Computed values

Calculations on the band of the Si-O stretch of OH bonded to Si (2 modes per cell) at the reacting site after the step Hf-O-H* + InMe3 → Hf-O-InMe2* + CH4 (earlier: HfCl4 binds at O-H and loses Cl as HCl, then H2O replaces the grafted group's Cl with OH, releasing HCl (three times)) on (101) surface of α-cristobalite SiO$_{2}$ with 4.9 Q³ silanols/nm² (computational cell 1.6 nm² in area) with r2SCAN+rVV10 (remark: such values missed their lab check in r2SCAN+rVV10; the product may have lower forms) yield a harmonic vibrational frequency (intensity-weighted average) of 953 cm⁻¹ and a harmonic wavenumber ν̃ of the deuterated analogue (D instead of H) of 955 cm⁻¹.